Task: estimate the HSE06 on r2SCAN geometries result for a Zn atom (bonded to 5 O; to 4 O without the defect; 3.56 Å from the defect) at interstitial H (charge -1; as H on metal; nearest metals Zn at 1.6 Å, Zn at 1.7 Å, Ga at 3.3 Å, Zn at 3.4 Å and Zn at 3.5 Å) in amorphous Ga-Zn oxide (Ga:Zn = 1:5) (remark: such values missed their lab check; a learned potential made the glass; usually not the lowest form at this charge; includes a lasting rearrangement of the glass).
Answer: quadrupole coupling C_Q of ⁶⁷Zn 15.7 MHz

Task: estimate the LAK on r2SCAN geometries result for a Zn atom (bonded to 4 O; 3.49 Å from the defect) at an O vacancy (charge 0; the missing O was bonded to 1 Ga and 3 Zn; nearest metals Zn at 1.5 Å, Ga at 1.6 Å, Zn at 2.0 Å, Zn at 2.7 Å and Zn at 3.5 Å) in amorphous In-Ga-Zn-O (In:Ga:Zn = 1:3:6) (remark: such values missed their lab check; a learned potential made the glass).
Answer: quadrupole coupling C_Q of ⁶⁷Zn 24.7 MHz

Task: estimate the r²SCAN result for a Zn atom (bonded to 5 O; 2.29 Å from the defect) at an O vacancy holding one H (charge -1; as H on metal; the missing O was bonded to 1 In and 2 Ga; nearest metals Ga at 1.7 Å, Ga at 1.8 Å, In at 2.4 Å, Zn at 2.8 Å and Zn at 3.2 Å) in a-InGaZnO4 (remark: such values missed their lab check; a learned potential made the glass; metals trap two of the electrons, and in HSE06 such forms are almost never as stable as charge +1).
Answer: quadrupole coupling C_Q of ⁶⁷Zn -18.7 MHz and field-gradient asymmetry η 0.52

Task: estimate the r²SCAN result for a Zn atom (bonded to 4 O at 1.91 to 1.98 Å) in amorphous In-Ga-Zn-O (In:Ga:Zn = 1:4:1) (defect-free, quenched sample 7) (remark: such values missed their lab check; a learned potential made the glass).
Answer: quadrupole coupling C_Q of ⁶⁷Zn 17.0 MHz and field-gradient asymmetry η 0.47

Task: estimate the r²SCAN result for a Zn atom (bonded to 4 O; 3.26 Å from the defect) at interstitial H (charge -1; as H on metal; nearest metals Zn at 1.8 Å, In at 2.0 Å, Zn at 2.8 Å, Zn at 3.0 Å and In at 3.0 Å) in amorphous indium zinc oxide with an atomic In:Zn ratio of 1:2 (remark: such values missed their lab check; a learned potential made the glass; usually not the lowest form at this charge).
Answer: quadrupole coupling C_Q of ⁶⁷Zn 22.9 MHz and field-gradient asymmetry η 0.41

Q: What does LAK on r2SCAN geometries give for a Zn atom (bonded to 5 O; 3.57 Å from the defect) at interstitial H (charge -1; as H on metal; nearest metals Zn at 1.8 Å, Zn at 1.8 Å, Zn at 2.5 Å, Zn at 2.7 Å and In at 3.0 Å) in amorphous In-Ga-Zn-O (In:Ga:Zn = 1:1:2) (remark: such values missed their lab check; a learned potential made the glass; usually not the lowest form at this charge)?
A: The quadrupole coupling C_Q of ⁶⁷Zn is -22.8 MHz.

Task: estimate the r²SCAN result for a Zn atom (bonded to 4 O; 3.59 Å from the defect) at an O vacancy (charge 0; the missing O was bonded to 2 In and 2 Zn; nearest metals In at 1.7 Å, Zn at 1.7 Å, In at 2.4 Å, Zn at 2.7 Å and Zn at 3.1 Å) in amorphous In-Ga-Zn-O (In:Ga:Zn = 5:1:6) (remark: such values missed their lab check; a learned potential made the glass).
Answer: quadrupole coupling C_Q of ⁶⁷Zn 17.4 MHz and field-gradient asymmetry η 0.82

Task: estimate the r²SCAN result for a Zn atom (neighbours O at 1.90, 1.95 and 2.06 Å; H at 1.66 Å; nearest metal Zn at 2.92 Å; 1.66 Å from the defect) at interstitial H (charge -1; as H on metal; nearest metals Zn at 1.7 Å, Ga at 1.7 Å, Zn at 2.7 Å, Zn at 3.0 Å and Zn at 3.1 Å) in amorphous gallium zinc oxide with an atomic Ga:Zn ratio of 1:2 (remark: such values missed their lab check; a learned potential made the glass; usually not the lowest form at this charge; the sign means little, as η is near 1).
Answer: quadrupole coupling C_Q of ⁶⁷Zn -15.9 MHz and field-gradient asymmetry η 1

Q: What does LAK on r2SCAN geometries give for a Zn atom (bonded to 4 O; 3.45 Å from the defect) at an O vacancy (charge 0; the missing O was bonded to 2 Ga and 1 Zn; nearest metals Ga at 1.3 Å, Zn at 1.8 Å, Ga at 2.4 Å, Ga at 2.9 Å and Zn at 3.5 Å) in amorphous gallium zinc oxide with an atomic Ga:Zn ratio of 5:1 (remark: such values missed their lab check; a learned potential made the glass)?
A: The quadrupole coupling C_Q of ⁶⁷Zn is 10.3 MHz.

Task: estimate the HSE06 on r2SCAN geometries result for a Zn atom (bonded to 5 O at 1.86 to 2.26 Å) in amorphous gallium zinc oxide with an atomic Ga:Zn ratio of 1:1 (defect-free, quenched sample 8) (remark: such values missed their lab check; a learned potential made the glass; the sign means little, as η is near 1).
Answer: quadrupole coupling C_Q of ⁶⁷Zn 25.8 MHz

Task: estimate the r²SCAN result for a Zn atom (bonded to 4 O at 1.88 to 2.03 Å) in amorphous gallium zinc oxide with an atomic Ga:Zn ratio of 2:1 (defect-free, quenched sample 6) (remark: such values missed their lab check; a learned potential made the glass).
Answer: quadrupole coupling C_Q of ⁶⁷Zn -23.1 MHz and field-gradient asymmetry η 0.30

Task: estimate the r²SCAN result for a Zn atom (bonded to 4 O; 2.08 Å from the defect) at an O vacancy (charge 0; the missing O was bonded to 2 Ga and 1 Zn; nearest metals Ga at 1.5 Å, Ga at 1.7 Å, Zn at 2.1 Å, Ga at 3.2 Å and In at 3.5 Å) in amorphous In-Ga-Zn-O (In:Ga:Zn = 10:1:1) (remark: such values missed their lab check; a learned potential made the glass; it may ionize in a larger cell).
Answer: quadrupole coupling C_Q of ⁶⁷Zn 22.2 MHz and field-gradient asymmetry η 0.85